a learned potential, on slabs that it relaxed and DFT didn't predicts that BaMg5 [P6/mmm] has a ⟨γ⟩_Wulff (MLIP-relaxed slabs, not DFT-relaxed) of 0.71 J/m², an area fraction of the dominant facet family in the Wulff shape (MLIP-relaxed slabs, no DFT relaxation) of 33 %, a flatness of the equilibrium crystal shape from slabs relaxed with a machine-learning potential rather than DFT of 1, an equilibrium crystal shape (ECS) elongation from MLFF-relaxed slabs without DFT relaxation of 1.1 and a sphericity Ψ of the Wulff construction from slabs optimized with a machine-learned interatomic potential and not with DFT of 0.97.
a learned potential, on slabs that it relaxed and DFT didn't predicts that Li3CoNi3Al7 [R3m] has a ⟨γ⟩_Wulff (MLIP-relaxed slabs, not DFT-relaxed) of 1.66 J/m², an area fraction of the dominant facet family in the Wulff shape (MLIP-relaxed slabs, no DFT relaxation) of 26 %, a flatness of the equilibrium crystal shape from slabs relaxed with a machine-learning potential rather than DFT of 1.04, an equilibrium crystal shape (ECS) elongation from MLFF-relaxed slabs without DFT relaxation of 1 and a sphericity Ψ of the Wulff construction from slabs optimized with a machine-learned interatomic potential and not with DFT of 0.96.